At the r²SCAN level, InAu3Rb3 (C2/m) shows a calculated density of 6.86 g/cm^3, a decomposition energy ΔEd (compound minus competing phases) of 21 meV per atom, a cohesive energy Ec of 2.45 eV atom⁻¹ and a N(EF) of 0.32 per eV per atom.
At the r2SCAN+rVV10 level, Bi2Sr3O (Cmcm) shows a calculated density of 6.31 g/cm^3, a decomposition energy ΔEd (compound minus competing phases) of 40 meV per atom, a cohesive energy Ec of 3.95 eV atom⁻¹ and a N(EF) of 0.15 per eV per atom.
At the r²SCAN level, Ru2W (I4_1/amd) shows a calculated density of 14.91 g/cm^3, a decomposition energy ΔEd (compound minus competing phases) of 55 meV per atom, a cohesive energy Ec of 6.84 eV atom⁻¹ and a N(EF) of 0.72 per eV per atom.
At the r²SCAN level, Al2Mg4La (Pnnm) (spin-paired calculation) shows a calculated density of 2.94 g/cm^3, a cohesive energy Ec of 2.75 eV atom⁻¹ and a N(EF) of 0.336 per eV per atom.